First-principles data

When Co2In2Ga (Immm) is calculated with r2SCAN, the electrons per atom (filled shells, Co 3d) is 7.9, the band centre from the Fermi level (filled shells, Co 3d) is -2.15 eV, the electrons per atom (filled shells, In 5s) is 1.1, the band centre from the Fermi level (filled shells, In 5s) is -5.63 eV, the electrons per atom (filled shells, In 5p) is 2.1 and the band centre from the Fermi level (filled shells, In 5p) is -3.77 eV.
We ran r2SCAN on HgK2Cl2F2 (Pbam) and found that its electrons per atom (filled shells, K 3p) is 6.0, its band centre from the valence band top (filled shells, K 3p) is -11.19 eV, its electrons per atom (filled shells, Hg 5d) is 10, its band centre from the valence band top (filled shells, Hg 5d) is -4.78 eV, its electrons per atom (filled shells, Cl 3p) is 5.6 and its band centre from the valence band top (filled shells, Cl 3p) is -1.68 eV.
When ScTlNa2I6 (R3) is calculated with r2SCAN+rVV10, the electrons per atom (filled shells, Tl 6s) is 2.0, the band centre from the valence band top (filled shells, Tl 6s) is -3.91 eV, the electrons per atom (filled shells, Tl 6p) is 1.0, the electrons per atom (filled shells, Sc 3d) is 1.6, the electrons per atom (filled shells, I 5p) is 5.4 and the band centre from the valence band top (filled shells, I 5p) is -1.54 eV.
When CaMg(HAsO4)2·2H2O (P-1) is calculated with r2SCAN+rVV10, the electrons per atom (filled shells, O 2p) is 5.1 and the band centre from the valence band top (filled shells, O 2p) is -2.29 eV.